{"compound": "aluminum chloride oxide", "space_group": "Pca2₁", "system": "atomically thin sheet, 2 layers", "method": "MACE-MPA-0+D3(BJ) (machine-learned potential)", "cleavage energy [J m-2]": 0.03}
{"compound": "BaCaCdSb₂", "space_group": "Cmc2₁", "system": "neutral antisite Sb on the Cd sublattice, 30-atom cell, from the pure elements", "method": "r2SCAN+D3(BJ)-ATM", "remark": "doubtful: it includes the strain energy of another functional's geometry", "defect formation energy [eV]": 1.76}
{"compound": "Ir₃Ru", "space_group": "P4/mmm", "method": "r2SCAN", "cell parameter a [Å]": 2.707, "c-axis lattice parameter [Å]": 7.659, "volumetric mass density [g/cm³]": 20.06, "average nearest-neighbor distance [Å]": 2.694, "separation of the closest pair of atoms [Å]": 2.690}
{"compound": "Cs₂HSbZn", "space_group": "P2₁/m", "method": "PBEsol", "Hill-averaged shear modulus G_H [GPa]": 7.12, "E_Hill [GPa]": 18.48, "highest phonon frequency at q = 0 for the cell used in the calculation [cm^-1]": 1310, "ν (Hill average)": 0.298, "polycrystalline longitudinal sound velocity [km s⁻¹]": 2.374, "polycrystalline shear wave velocity [km s⁻¹]": 1.273}
{"compound": "(110)-oriented Co₂Hf₃Zr surface", "space_group": "Pmc2₁", "system": "7.6 Å film", "method": "PBEsol", "specific surface energy [J m-2]": 2.23}
{"compound": "gamma′-tetracobalt nitride", "system": "Cu replacing Co (12-fold site), 1 in 32", "method": "PBEsol", "cell parameter a [Å]": 3.671, "mean dopant–neighbour distance over the 12 closest atoms [Å]": 2.658, "lattice volume change on a per-atom basis [%]": 0.090}
{"compound": "yttrium titanium oxysulfide", "space_group": "I4/mmm", "method": "PBEsol", "mean atomic volume [Å³ per atom]": 14.5}
{"compound": "GdLa₅Mg₂Pt", "space_group": "Amm2", "method": "r2SCAN+SOC", "net magnetization [μ_B/atom]": 0.94}
{"compound": "L21 Co₂GaMn", "system": "Pt replacing Ga, 1 in 8", "method": "r2SCAN", "substitutional energy [eV]": 0.49}
{"compound": "AgCo₆Cu", "space_group": "Pmm2", "method": "r2SCAN", "ν (Hill average)": 0.333, "polycrystalline longitudinal sound velocity [km s⁻¹]": 5.353, "polycrystalline shear wave velocity [km s⁻¹]": 2.681, "θ_D from the mean sound velocity [K]": 393.9}
{"compound": "BiO₄Y", "space_group": "C2/c", "method": "PBEsol", "min. optical phonon freq. at Γ (imag. as negative) [cm^-1]": 99.22}
{"compound": "chalcopyrite zinc germanium diarsenide", "space_group": "I4̄2d", "system": "Ta replacing Ge, 1 in 8", "method": "r2SCAN", "total spin magnetic moment of the cell [Bohr magnetons]": 1, "largest local magnetic moment (spin contribution) [Bohr magnetons]": 0.519}
{"compound": "cubic Laves phase LaAl2", "space_group": "Fd-3m", "method": "PBEsol", "N(E) within ~0.4 eV of E_F [states/eV per atom]": 0.631}
{"compound": "CrTa₃", "space_group": "P4/mmm", "system": "neutral interstitial B atom, 32-atom cell", "method": "r2SCAN+rVV10", "N(E) within ~0.4 eV of E_F [states/eV per atom]": 0.999}
{"compound": "Ni₂Sb₂Y", "space_group": "P4/nmm", "method": "r2SCAN+rVV10", "heat of formation [eV per atom]": -0.62}
{"compound": "AlCo₂Si₂", "space_group": "P3̄m1", "system": "Mn replacing Co, 1 in 12", "method": "r2SCAN+SOC", "N(E) within ~0.4 eV of E_F [states/eV per atom]": 0.430}